Formula; Functional; Remark; Result
rhombohedral CsICl2 (10-11)/monoclinic GdNbO4 (010) heterostructure; r2SCAN+rVV10 with HSE06 band edges; 4f levels left out; "valence band offset (CsICl2 relative to GdNbO4) 1.59 eV; conduction band offset (CsICl2 relative to GdNbO4) -0.393 eV"
Fm-3m SrO(100) on F-43m ZnS(110); r2SCAN+rVV10 with HSE06 band edges; -; "valence band offset (SrO relative to ZnS) -0.483 eV; conduction band offset (SrO relative to ZnS) 0.888 eV"
tetragonal MgF2 (110)/orthorhombic Ca3GeO (011) heterostructure, lattice match 4; r2SCAN+rVV10 with HSE06 band edges; -; "valence band offset (MgF2 relative to Ca3GeO) -7.61 eV; conduction band offset (MgF2 relative to Ca3GeO) 1.41 eV"
tetragonal Ba2CaWO6 (101)/hexagonal LiO (0001) heterostructure; r2SCAN+rVV10 with HSE06 band edges; -; "valence band offset (Ba2CaWO6 relative to LiO) -0.124 eV; conduction band offset (Ba2CaWO6 relative to LiO) -0.241 eV"
cubic PrN (100)/tetragonal CuGaS2 (101) heterostructure; r2SCAN+rVV10 with HSE06 band edges; 4f levels left out; "valence band offset (PrN relative to CuGaS2) 1.37 eV; conduction band offset (PrN relative to CuGaS2) -0.391 eV"
orthorhombic PdSe2 (001)/trigonal CaMg2Bi2 (0001) heterostructure; r2SCAN+rVV10 with HSE06 band edges; -; valence band offset (PdSe2 relative to CaMg2Bi2) -1.06 eV
I-42m Cu2HgGeS4(001) on Amm2 BaTiO3(100); r2SCAN+rVV10 with HSE06 band edges; -; "valence band offset (Cu2HgGeS4 relative to BaTiO3) 1.67 eV; conduction band offset (Cu2HgGeS4 relative to BaTiO3) -0.766 eV"
cubic PbS (110)/cubic CdS (110) heterostructure, lattice match 2; r2SCAN+rVV10 with HSE06 band edges; -; "valence band offset (PbS relative to CdS) 1.43 eV; conduction band offset (PbS relative to CdS) -0.232 eV"
cubic PbS (100)/orthorhombic BiInO3 (110) heterostructure; r2SCAN+rVV10 with HSE06 band edges; -; "valence band offset (PbS relative to BiInO3) 2.24 eV; conduction band offset (PbS relative to BiInO3) -1.16 eV"
cubic Ba2MgWO6 (100)/orthorhombic LaYO3 (100) heterostructure; r2SCAN+rVV10 with HSE06 band edges; -; "valence band offset (Ba2MgWO6 relative to LaYO3) -0.319 eV; conduction band offset (Ba2MgWO6 relative to LaYO3) -2.39 eV"
tetragonal Sr2ZnN2 (001)/cubic CaS (100) heterostructure; r2SCAN+rVV10 with HSE06 band edges; -; "valence band offset (Sr2ZnN2 relative to CaS) 0.352 eV; conduction band offset (Sr2ZnN2 relative to CaS) -1.42 eV"
tetragonal LaOCl (001)/tetragonal ThOS (001) heterostructure; r2SCAN+rVV10 with HSE06 band edges; -; "valence band offset (LaOCl relative to ThOS) -1.40 eV; conduction band offset (LaOCl relative to ThOS) 2.36 eV"
rhombohedral Sb2Te2Se (0001)/cubic CdF2 (111) heterostructure; r2SCAN+rVV10 with HSE06 band edges; -; "valence band offset (Sb2Te2Se relative to CdF2) 4.01 eV; conduction band offset (Sb2Te2Se relative to CdF2) -1.01 eV"
cubic KF (100)/cubic GaAs (100) heterostructure; r2SCAN+rVV10 with HSE06 band edges; -; "valence band offset (KF relative to GaAs) -4.49 eV; conduction band offset (KF relative to GaAs) 2.60 eV"
orthorhombic AlInN2 (100) [wurtzite (11-20)]/trigonal La2O2Se (01-11) heterostructure; r2SCAN+rVV10 with HSE06 band edges; -; "valence band offset (AlInN2 relative to La2O2Se) -0.401 eV; conduction band offset (AlInN2 relative to La2O2Se) -1.15 eV"
Pnma SrCaSn(001) on Pbcn CaNb2O6(110); r2SCAN+rVV10 with HSE06 band edges; -; "valence band offset (SrCaSn relative to CaNb2O6) 4.39 eV; conduction band offset (SrCaSn relative to CaNb2O6) -0.271 eV"